Computed values

Compound & Space group & System & Theory & Remark & Result \\
\hline
RbNaH2O2 & Pm & [001] axis strained uniaxially by -3% & SevenNet-0 (machine-learned potential) & - & strain energy per atom 1.503 meV/atom; axial stress under uniaxial loading (tensile positive) -0.961 GPa \\
rutile FeF2 & P42/mnm & [110]–[001] shear strain: +1.12% & DFT-HSE06 & doubtful: it includes the strain energy of another functional's geometry & strain energy per atom 0.210 meV/atom \\
RuFeTe4 & P2/m & uniaxially strained by +2% along [010], zero transverse strain & MACE-MPA-0 (machine-learned potential) & - & strain energy per atom 5.054 meV/atom; axial stress under uniaxial loading (tensile positive) 3.552 GPa \\
Cu2InGaO4 & P-3m1 & biaxial ε_∥ = -1.2%, (0001) plane & MACE-MPA-0+D3(BJ) (machine-learned potential) & - & strain energy per atom 2.336 meV/atom; mean biaxial stress (tension positive) -2.483 GPa \\
ZrWMo2N4 & P2/m & uniaxially strained by +3% along [010], zero transverse strain & PET-MAD-S 1.6 (machine-learned potential) & - & strain energy per atom 12.32 meV/atom; axial stress under uniaxial loading (tensile positive) 12.38 GPa \\
sphalerite ZnTe & - & biaxial ε_∥ = +1.6%, (001) plane & rSCAN & - & strain energy per atom 2.682 meV/atom; mean biaxial stress (tension positive) 1.063 GPa \\
K2NaCl3 & P-3m1 & biaxial ε_∥ = -1.5%, (0001) plane & DFT-PBEsol & - & strain energy per atom 1.456 meV/atom; mean biaxial stress (tension positive) -0.480 GPa \\
BaSrNb2O6 & P4/mmm & biaxial ε_∥ = -2.25%, (001) plane & DFT-r2SCAN & doubtful: it includes the strain energy of another functional's geometry & strain energy per atom 26.61 meV/atom \\
KLaRu2O6 & I-42m & +1.5% biaxial strain in the (001) plane & MACE-MPA-0 (machine-learned potential) & - & strain energy per atom 3.093 meV/atom; mean biaxial stress (tension positive) 2.660 GPa \\
InPtZn & Imma & [001] axis strained uniaxially by -1.2% & PET-OMat-S (machine-learned potential) & - & strain energy per atom 0.967 meV/atom; axial stress under uniaxial loading (tensile positive) -1.319 GPa \\
Ga2In2AsSb3 & Pm & -2% biaxial strain in the (100) plane & DFT (LDA) & - & strain energy per atom 8.623 meV/atom; mean biaxial stress (tension positive) -2.441 GPa \\
AlGaMgO4 & R3m & biaxial ε_∥ = +1.2%, (11-20) plane & PET-MAD-S 1.6 (machine-learned potential) & - & strain energy per atom 2.307 meV/atom; mean biaxial stress (tension positive) 2.974 GPa \\
LaGaO3 & Imma & (010) in-plane biaxial strain of +1.5%, no out-of-plane cell relaxation & DFT-PBEsol & - & strain energy per atom 6.757 meV/atom; mean biaxial stress (tension positive) 5.976 GPa \\
brucite-type H2CdO2 & - & biaxial ε_∥ = -1%, (0001) plane & PBE+D3(BJ) & - & strain energy per atom 1.019 meV/atom; mean biaxial stress (tension positive) -1.470 GPa \\
chalcopyrite BeSiN2 & - & uniaxially strained by +2.4% along [001], zero transverse strain & DFT-PBE & - & strain energy per atom 5.838 meV/atom; axial stress under uniaxial loading (tensile positive) 9.377 GPa \\
ZrSSe & P3m1 & uniaxially strained by +2.4% along [11-20], zero transverse strain & PET-OMAD-S+D3(BJ) (machine-learned potential) & - & strain energy per atom 4.475 meV/atom; axial stress under uniaxial loading (tensile positive) 2.765 GPa \\
TaWSe4 & C2/m & +1.5% biaxial strain in the (100) plane & optB88-vdW & - & strain energy per atom 5.988 meV/atom; mean biaxial stress (tension positive) 2.883 GPa \\
SnGeSe2 & R-3m & [1-100] axis strained uniaxially by -0.75% & DFT (LDA) & - & strain energy per atom 0.323 meV/atom; axial stress under uniaxial loading (tensile positive) -0.574 GPa \\
VW & Cmmm & biaxial ε_∥ = -2%, (001) plane & MACE-MPA-0 (machine-learned potential) & - & strain energy per atom 18.01 meV/atom; mean biaxial stress (tension positive) -9.994 GPa \\
Ge2Sb2SeTe4 & Cm & +0.8% biaxial strain in the (001) plane & DFT-PBEsol & - & strain energy per atom 1.055 meV/atom; mean biaxial stress (tension positive) 0.816 GPa \\
Ba2YTaF12 & C222 & [010] axis strained uniaxially by +1% & PET-OMat-S (machine-learned potential) & - & strain energy per atom 0.193 meV/atom; axial stress under uniaxial loading (tensile positive) 0.375 GPa \\
Ni2PAsS2 & P21 & biaxial ε_∥ = +2%, (001) plane & PET-OMat-S (machine-learned potential) & - & strain energy per atom 7.367 meV/atom; mean biaxial stress (tension positive) 3.844 GPa \\
Ge3Si3N8 & P-6 & [11-20] axis strained uniaxially by -3% & DFT-PBEsol & - & strain energy per atom 8.037 meV/atom; axial stress under uniaxial loading (tensile positive) -7.306 GPa \\
Hf2CN & R-3m & [100] axis strained uniaxially by +1% & CHGNet 0.3.0 (machine-learned potential) & - & strain energy per atom 0.934 meV/atom; axial stress under uniaxial loading (tensile positive) 2.479 GPa \\